Computed values

With rev-vdW-DF2//r²SCAN+rVV10, we obtain for the etch step (*Si)2(*SiCl)SiCl + H2O(g) + H2O(g) → (*Si)2(*SiCl)Si(OH) + HCl(g) + H2O(g) (H2O replacing Cl, with a second H2O as the proton's relay) on dimerized Si(100)-(2×1) with one terminal Si-Cl bond per dimer atom (A_cell = 1.18 nm²) (remark: not checked against measurements) a co-adsorption energy of both molecules before reaction (negative if bound) of -0.52 eV, a reaction energy (from the separated reactants to the separated products) of 0.15 eV, a reaction energy (from the separated reactants to the adsorbed products, before desorption) of -0.62 eV and a desorption energy of both gaseous products of 0.77 eV.

With r²SCAN+rVV10, we obtain for the reaction O-AlCl2* + H2O + H2O → O-AlCl(OH)* + HCl + H2O (co-reactant's ligand exchange; following O-H* + AlCl3 → O-AlCl2* + HCl; the grafted Al is bonded to one O and one OH of the surface) on silanol-terminated SiO2(101) in the α-cristobalite structure, α_OH = 4.9 OH/nm² (single silanols only) (in-plane supercell area 1.63 nm²) (remark: not checked against measurements) a co-adsorption energy of both molecules before reaction (negative if bound) of -1.65 eV, a reaction energy (from the separated reactants to the separated products) of 0.12 eV, a reaction energy (from the separated reactants to the adsorbed products, before desorption) of -0.74 eV and a desorption energy of both gaseous products of 0.86 eV.

With RPBE//r²SCAN+rVV10, we obtain for the etch step (*Ge)(*GeH)GeF2 + HF(g) + H2O(g) → (*Ge)GeF3 + *GeH2 + H2O(g) (HF breaking the Ge-Ge chain bond, with H2O as the proton's relay; once the site has reacted with 1 HF) on H-terminated Ge(110) (one H per surface Ge atom) (A_cell = 1.36 nm²) (remark: not checked against measurements) a co-adsorption energy of both molecules before reaction (negative if bound) of -0.43 eV, a reaction energy (from the separated reactants to the separated products) of 0.61 eV, a reaction energy (from the separated reactants to the adsorbed products, before desorption) of 0.56 eV and a desorption energy of the gaseous product of 0.06 eV.

With HSE06-D3(BJ)//r²SCAN+rVV10, we obtain for the etch step (*N)SiF3 + H2O(g) + H2O(g) → *NH + H2O(g) + SiF3(OH)(g) (H2O breaking the last Si-N back bond, with a second H2O as the proton's relay; once the site has reacted with 2 HF; the site also has a dative bond) on beta-Si3N4 (0001) surface bearing 6.0 NH2 and 6.0 NH per nm² (1.50 nm² slab cell) (remark: not checked against measurements; the reference surface relaxed to a lower form) a co-adsorption energy of both molecules before reaction (negative if bound) of -1.10 eV.

With ωB97M-V//r²SCAN+rVV10, we obtain for the etch step *In + *OH + HF(g) + NH3(g) → *In-F + H2O(g) + NH3(g) (HF turning OH into H2O, with NH3 as the proton's relay, with its F going to In) on amorphous InGaZnO4 with a surface OH concentration of 6.9 × 10¹⁴ cm⁻² (1.16 nm² slab cell) (remark: not checked against measurements; one patch of a glass that a learned potential made; the surface is metastable, as it has a lower form) a co-adsorption energy of both molecules before reaction (negative if bound) of -1.36 eV, a reaction energy (from the separated reactants to the separated products, at the best site found) of -0.45 eV and a reaction energy (from the separated reactants to the adsorbed products, before desorption) of -1.69 eV.

With RPBE//r²SCAN+rVV10, we obtain for the etch step (*Ge)2GeF2 + HF(g) + H2O(g) → (*Ge)GeF3 + *GeH + H2O(g) (HF breaking the Ge-Ge back bond, with H2O as the proton's relay; once the site has reacted with 1 HF) on Si0.5Ge0.5(100)-(2×1) surface, each dimer atom capped by one H (1.22 nm² slab cell) (remark: not checked against measurements; one random arrangement of the alloy) a co-adsorption energy of both molecules before reaction (negative if bound) of -0.16 eV, a reaction energy (from the separated reactants to the separated products) of 0.33 eV, a reaction energy (from the separated reactants to the adsorbed products, before desorption) of 0.29 eV and a desorption energy of the gaseous product of 0.04 eV.

Calculations on the etch step *AlF + *N + HF(g) + H2O(g) → *AlF-F + *N-H + H2O(g) (HF splitting its H-F bond over AlF and N, with H2O as the proton's relay) on (10-10) face of AlN with one F adsorbed on each topmost Al site and one H on each topmost N site (A_cell = 0.93 nm²) with HSE06-D3(BJ)//r²SCAN+rVV10 (remark: not checked against measurements) yield a co-adsorption energy of both molecules before reaction (negative if bound) of -1.12 eV, a reaction energy (from the separated reactants to the separated products) of 1.62 eV, a reaction energy (from the separated reactants to the separated products, at the best site found) of 0.22 eV and a reaction energy (from the separated reactants to the adsorbed products, before desorption) of 1.00 eV.

Calculations on the etch step *HfCl2 + *O + HF(g) + HF(g) → *HfCl2-F + *O-H + HF(g) (HF splitting its H-F bond over HfCl2 and O, with a second HF as the proton's relay) on chlorinated monoclinic HfO2(-111) at 2.3 terminal plus 6.9 bridging Cl per nm² (at a site where one Hf atom starts bonded to O at 1.98, O at 2.03, O at 2.06, O at 2.17, O at 2.31, Cl at 2.42, Cl at 2.73 Å, 1.31 nm² cell) with HSE06-D3(BJ)//r²SCAN+rVV10 (remark: not checked against measurements; includes the strain of a crowded layer) yield a co-adsorption energy of both molecules before reaction (negative if bound) of -0.69 eV, a reaction energy (from the separated reactants to the separated products) of 0.80 eV, a reaction energy (from the separated reactants to the separated products, at the best site found) of -1.02 eV and a reaction energy (from the separated reactants to the adsorbed products, before desorption) of 0.22 eV.

Calculations on the etch step (*NH)2(*O)SiF + HF(g) + H2O(g) → (*NH)(*O)SiF2 + *NH2 + H2O(g) (HF breaking the Si-N back bond, with H2O as the proton's relay) on a-Si2N2O slab carrying 1.7 NH2, 3.4 OH and 3.4 NH per nm² of surface (Si site with initial bond lengths Si–F 1.59 Å, Si–O 1.64 Å, Si–N 1.69 and 1.71 Å, 1.71 Å bond cleaved, 1.18 nm² cell) with HSE06-D3(BJ)//r²SCAN+rVV10 (remark: not checked against measurements; one patch of a glass that a learned potential made; one site of one small amorphous model; the surface is metastable, as it has a lower form) yield a co-adsorption energy of both molecules before reaction (negative if bound) of -1.15 eV.